| Compound | Case | Method | Remark | Result |
|---|---|---|---|---|
| N on C's site with added H near the interface of nitrided SiO2 on the polar faces of 4H-SiC | 1.4 Å into the 4H-SiC from interface 1, the Si face, (0001), of 4H-SiC against nitrided SiO2 | hybrid DFT (HSE06) | one site in one model; its depth differs with its charge | total spin magnetic moment (q = +2) 0.00 Bohr magnetons |
| a regular Si-Si bond with added 2 H near the interface of SiO2 on Si0.75Ge0.25(001) strained to Si | 1.6 Å into the Si0.75Ge0.25 from interface 1 | hybrid DFT (HSE06) | one site in one model; the defect moves or rebonds away from this site; its depth differs with its charge | total spin magnetic moment (q = +1) 1 Bohr magnetons; largest local magnetic moment by Hirshfeld analysis, on Ge, charge state +1 0.50 Bohr magnetons |
| a Si dangling bond (backed by two Si and one O) with added Cl near the interface of HfSiO4 on Si(001) | 0.7 Å into the Si from interface 1, the upper (001) face of Si against HfSiO4 | hybrid DFT (HSE06) | one site in one model | total spin magnetic moment (q = 0) 0.00 Bohr magnetons; shortest bond length of the Cl atom, to Si, charge state 0 2.079 angstrom; IAO atomic charge of Cl for the defect in charge state 0 -0.28 e |
| a regular Si-Si bond with added N near the interface of SiO2 on Si(001) (model 3) | 1.6 Å into the Si from interface 1 | hybrid DFT (HSE06) | one site in one model; its rebonding leaves an atom further out short of a bond | total spin magnetic moment (q = -1) 0.00 Bohr magnetons; shortest bond length of the N atom, to Si, charge state -1 1.727 angstrom; IAO atomic charge of N for the defect in charge state -1 -1.10 e |
| a Ge vacancy near the interface of HfO2/SiO2 on Si0.75Ge0.25(001) strained to Si | 7.3 Å into the Si0.75Ge0.25 from interface 4, the lower (001) face of Si0.75Ge0.25 against SiO2, at a site bonded to 1 Ge + 3 Si | hybrid DFT (HSE06) | one site in one model | total spin magnetic moment (q = +2) 0.00 Bohr magnetons; d_min(Si-Ge) across the vacancy, q = +2 3.00 angstrom |
| C substituting for O together with added H near the amorphous SiO2/amorphous InGaZnO4 interface (structural model 2) | 3.4 Å into the amorphous InGaZnO4 from interface 2 | hybrid DFT (HSE06) | one site in one model; the passivant doesn't stay bonded at the defect; its depth differs with its charge | total spin magnetic moment (q = +5) 0.00 Bohr magnetons |
| interstitial O near the interface of amorphous HfO2 on amorphous InGaZn4O7 | 2.4 Å into the amorphous HfO2 from interface 1, bonded to 3 Hf + 1 O at charge +2, bonded to 4 Hf at charge -2 | hybrid DFT (HSE06) | one site in one model; the defect moves or rebonds away from this site | total spin magnetic moment (q = -1) 1 Bohr magnetons; shortest bond length of the O atom, to Hf, charge state -1 2.125 angstrom; IAO atomic charge of O for the defect in charge state -1 -0.81 e; largest local magnetic moment by Hirshfeld analysis, on O, charge state -1 0.46 Bohr magnetons |
| interstitial O near the interface of amorphous Al2O3 on amorphous InGaZnO4 | 6.0 Å into the amorphous InGaZnO4 from interface 2, bonded to 2 O at charge +2, bonded to 1 Ga + 3 In + 1 Zn at charge -2 | hybrid DFT (HSE06) | one site in one model | total spin magnetic moment (q = -2) 0.00 Bohr magnetons; shortest bond length of the O atom, to Zn, charge state -2 2.018 angstrom; IAO atomic charge of O for the defect in charge state -2 -0.95 e |